{"compound": "ordered Mg0.5Cd0.5O", "space_group": "R-3m", "system": "-1% (0001) biaxial strain", "method": "DFT (LDA)", "atomic volume [Å^3/atom]": 11}
{"compound": "Ag2ZnSiS2Te2", "space_group": "Fmm2", "method": "DFT-HSE06", "atomic volume [Å^3/atom]": 25}
{"compound": "ordered Sn0.2Si0.8", "space_group": "C2/m", "method": "DFT-HSE06", "atomic volume [Å^3/atom]": 23}
{"compound": "MgPt2Ni", "space_group": "Cmmm", "method": "AM05", "atomic volume [Å^3/atom]": 14}
{"compound": "MnIr5", "space_group": "P2/m", "method": "optPBE-vdW", "atomic volume [Å^3/atom]": 14}
{"compound": "Zr3TeS3Se2", "space_group": "Cm", "method": "r2SCAN+rVV10", "atomic volume [Å^3/atom]": 26}
{"compound": "LiLa2AuO2Te2", "space_group": "P-4m2", "method": "SevenNet-0 (machine-learned potential)", "atomic volume [Å^3/atom]": 22}
{"compound": "Hf2CoPtGe2", "space_group": "P3m1", "method": "DFT-HSE06", "atomic volume [Å^3/atom]": 16}